Formula; Method; Interface energy [J/m²]
Pt3Pb in contact with ZnO(000-1); DFT-r2SCAN; 0.75
Nb3Ga in contact with Ge(110); DFT-r2SCAN; 0.45
ScRh in contact with β-Ga2O3(001); DFT-r2SCAN; -2.33
VGe2 in contact with β-Ga2O3(001); DFT-r2SCAN; 0.85
PtSn in contact with 6H-SiC(0001); DFT-r2SCAN; 1.34
PdCu in contact with Si(110); DFT-r2SCAN; -1.17
TaSi2 in contact with GaP(001); DFT-r2SCAN; 1.54
Nb3Sn on CdSe(0001); DFT-r2SCAN; 0.19
TaMoN in contact with H-terminated diamond(001); DFT-r2SCAN; 1.68
IrSn2 in contact with GaAs(001); DFT-r2SCAN; 0.91
Au3In in contact with diamond(110); DFT-r2SCAN; 4.64
VGe2 in contact with Si(110); DFT-r2SCAN; 0.81
ScSb in contact with SiGe(110); DFT-r2SCAN; 0.11
La in contact with InP(001); DFT-r2SCAN; -3.93
YCu5 in contact with AlGaN2(000-1); DFT-r2SCAN; 0.81
Lu in contact with Ge(110); DFT-r2SCAN; -3.81